r2SCAN+rVV10 predicts that the reaction Hf* + TiCl4(g) → [1 Ti in Hf's place]* + HfCl4(g) at a top Hf atom (originally bonded to 5 O) on amorphous HfO2 with an unpassivated surface (1.19 nm² cell) (remark: not checked against measurements; one patch of a glass that a learned potential made) has a reaction energy of the conversion of 0.42 eV.
RPBE on r2SCAN geometries gives Fe_i migration in titanium disilicide (TiSi2) in Fddd (axes a < b < c) (remark: not checked against measurements) a migration barrier (in all three dimensions) of 1.48 eV and a solution energy at the highest saddle (against bulk Fe) of 2.77 eV.
HSE06-D3(BJ)//r2SCAN+rVV10 gives the etch reaction HfF4(s) + 4 Hhfac(g) → Hf(hfac)4(g) + 4 HF(g) of bulk crystalline HfF4 in C2/c (remark: only r2SCAN+rVV10 has a lab check's verdict) an overall reaction energy per atom removed of 1.85 eV.
RPBE//r2SCAN+rVV10 predicts that the etch step (*O)SiF3 + HCl(g) → *OH + SiClF3(g) (HCl breaking the last Si-O back bond; once the site has reacted with 2 HF) on amorphous SiO2 surface with an OH density of 4.1 nm⁻² (at a site where one Si atom starts bonded to F at 1.57, F at 1.57, F at 1.57, O at 1.59 Å, 1.45 nm² cell) (remark: r2SCAN+rVV10 missed its lab check on barriers; one patch of a glass that a learned potential made; one site of one small amorphous model; the surface is metastable, as it has a lower form) has an activation barrier (from the adsorbed state) of 1.58 eV, a transition-state energy (relative to the separated reactants) of 1.40 eV and a reverse barrier (from the adsorbed products) of 1.13 eV.